* Ta3Nb3C4N2 (Pm, monoclinic), +4.5% uniaxial strain along [001]: DFT-PBE density of states within about 0.4 eV of the Fermi level 0.477 states/eV per atom, energy relative to the unstrained cell 19.24 meV/atom, uniaxial stress, positive in tension 11.47 GPa